Simulation summary

formula & system & theory & remark & result \\
\hline
amorphous InGaZnO4 with 6.9 OH per nm² & Mo(CO)6 adsorbed, 1.16 nm² cell & transition-state theory on optB88-vdW//r2SCAN+rVV10 & not checked against measurements; one patch of a glass that a learned potential made; the slab has a lower form & Arrhenius parameter E$_{a}$ of molecular desorption at 250 °C 0.80 eV; 150 °C rate constant for desorption as the intact molecule, as log10(k/s⁻¹) 7.5; 250 °C rate constant for desorption as the intact molecule, as log10(k/s⁻¹) 9.3; 350 °C rate constant for desorption as the intact molecule, as log10(k/s⁻¹) 10.5; 450 °C rate constant for desorption as the intact molecule, as log10(k/s⁻¹) 11.4 \\
bare W(110) & (cyclopentadienyl)tris(dimethylamido)zirconium adsorbed on a full inhibitor layer of aniline (bound by aniline → C6H6N* + ½ H2; 2.0 per nm²), 1.48 nm² cell & transition-state theory on rev-vdW-DF2//r2SCAN+rVV10 & not checked against measurements; its electronic state is in doubt; with estimated vibrations & Arrhenius parameter E$_{a}$ of molecular desorption at 250 °C 0.85 eV; 150 °C rate constant for desorption as the intact molecule, as log10(k/s⁻¹) 8.9; 250 °C rate constant for desorption as the intact molecule, as log10(k/s⁻¹) 10.9; 350 °C rate constant for desorption as the intact molecule, as log10(k/s⁻¹) 12.2 \\
amorphous Si$_{3}$N$_{4}$ film surface with NH$_{2}$ and NH site densities of 4.3 and 4.3 nm⁻², respectively & (2,4-dimethylpentadienyl)(ethylcyclopentadienyl)ruthenium adsorbed on a full inhibitor layer of acetic acid (bound by AcOH + NH2* → C2H3O2* + NH3; 4.3 per nm²), 1.16 nm² supercell & transition-state theory on optB88-vdW//r2SCAN+rVV10 & not checked against measurements; one patch of a glass that a learned potential made; the slab has a lower form; with estimated vibrations & Arrhenius parameter E$_{a}$ of molecular desorption at 250 °C 1.09 eV; 150 °C rate constant for desorption as the intact molecule, as log10(k/s⁻¹) 5.9; 250 °C rate constant for desorption as the intact molecule, as log10(k/s⁻¹) 8.4; 350 °C rate constant for desorption as the intact molecule, as log10(k/s⁻¹) 10.1 \\
a-Ta$_{2}$O$_{5}$ (4.7 OH/nm²) & (1-ethyl-1,4-cyclohexadiene)(ethylbenzene)ruthenium adsorbed, 1.27 nm² supercell & transition-state theory on optB88-vdW//r2SCAN+rVV10 & not checked against measurements; one patch of a glass that a learned potential made; the slab has a lower form & Arrhenius parameter E$_{a}$ of molecular desorption at 250 °C 1.53 eV; 150 °C rate constant for desorption as the intact molecule, as log10(k/s⁻¹) 0.3; 250 °C rate constant for desorption as the intact molecule, as log10(k/s⁻¹) 3.8; 350 °C rate constant for desorption as the intact molecule, as log10(k/s⁻¹) 6.1; 450 °C rate constant for desorption as the intact molecule, as log10(k/s⁻¹) 7.8 \\
a-HfO$_{2}$ (6.7 OH/nm²) & methoxo(methyl)bis(methylcyclopentadienyl)hafnium adsorbed on a full inhibitor layer of butylphosphonic acid (bound by BuPO3H2 + OH* → PC4H10O3* + H2O; 3.3 per nm²), 1.19 nm² supercell & transition-state theory on rev-vdW-DF2//r2SCAN+rVV10 & not checked against measurements; one patch of a glass that a learned potential made; with estimated vibrations & Arrhenius parameter E$_{a}$ of molecular desorption at 250 °C 0.70 eV; 150 °C rate constant for desorption as the intact molecule, as log10(k/s⁻¹) 10.4; 250 °C rate constant for desorption as the intact molecule, as log10(k/s⁻¹) 12.0; 350 °C rate constant for desorption as the intact molecule, as log10(k/s⁻¹) 13.1 \\
a-SiO$_{2}$ (4.1 OH/nm²) & (cyclopentadienyl)tris(dimethylamido)hafnium adsorbed on a full inhibitor layer of butanoic acid (bound by nPrCOOH + OH* → C4H7O2* + H2O; 3.4 per nm²), 1.45 nm² supercell & transition-state theory on HSE06-D3(BJ)//r2SCAN+rVV10 & not checked against measurements; one patch of a glass that a learned potential made; the slab has a lower form; with estimated vibrations & Arrhenius parameter E$_{a}$ of molecular desorption at 250 °C 0.78 eV; 150 °C rate constant for desorption as the intact molecule, as log10(k/s⁻¹) 9.8; 250 °C rate constant for desorption as the intact molecule, as log10(k/s⁻¹) 11.6; 350 °C rate constant for desorption as the intact molecule, as log10(k/s⁻¹) 12.8 \\
Cu2O(100) with 5.6 bridging OH per nm² (a model of copper's native oxide), carrying the product of O-H* + Ru(PhEt)(Et-chd) → O-Ru(PhEt)(Et-chd·H)* & H2 adsorbed, 1.43 nm² supercell & transition-state theory on optB88-vdW//r2SCAN+rVV10 & not checked against measurements & Arrhenius parameter E$_{a}$ of molecular desorption at 250 °C 0.04 eV; 150 °C rate constant for desorption as the intact molecule, as log10(k/s⁻¹) 11.9; 250 °C rate constant for desorption as the intact molecule, as log10(k/s⁻¹) 12.0; 350 °C rate constant for desorption as the intact molecule, as log10(k/s⁻¹) 12.1; 450 °C rate constant for desorption as the intact molecule, as log10(k/s⁻¹) 12.1 \\
clean molybdenum (110) surface & MoO2Cl2 adsorbed on a full inhibitor layer of (diethylamino)trimethylsilane (bound by SiMe3(NEt2) → C4H10N* + SiC3H9*; 1.3 per nm²), 1.54 nm² supercell & transition-state theory on rev-vdW-DF2//r2SCAN+rVV10 & not checked against measurements; with estimated vibrations & Arrhenius parameter E$_{a}$ of molecular desorption at 400 °C 0.88 eV; 250 °C rate constant for desorption as the intact molecule, as log10(k/s⁻¹) 9.6; 400 °C rate constant for desorption as the intact molecule, as log10(k/s⁻¹) 11.6; 550 °C rate constant for desorption as the intact molecule, as log10(k/s⁻¹) 12.8 \\